At the DFT-r2SCAN level, La2Pd4SnGe3 (P-4m2) shows a PDOS(E_F) of germanium 4p orbitals per eV per atom of Ge of 0.57. At the DFT-r2SCAN level, Ta3W2Fe (P4/mmm) shows a PDOS(E_F) of tantalum 5d orbitals per eV per atom of Ta of 0.36, a PDOS(E_F) of tungsten 5d orbitals per eV per atom of W of 0.48 and a PDOS(E_F) of iron 3d orbitals per eV per atom of Fe of 0.47.